First-principles data

r2SCAN ΔSCF on HSE06 geometries gives a Si atom (bonded to 1 H at 1.60 Å, 1 O at 1.61 Å and 2 Si at 2.29 to 2.33 Å; bonded to the added H; 1.2 Å into the Si from the interface) at interstitial H (charge +1; 1.7 Å into the Si from the interface) in a stack of Si(110) with an overlayer of SiO₂ (remark: atoms' shifts narrowly missed their lab check; one small model of the interface; a final state kept from drawing electrons into an empty level; the frozen core made Si's shifts 12% too large in test molecules) a ΔE_B(Si 2p) relative to the same atom in the defect-free system of 1.33 eV.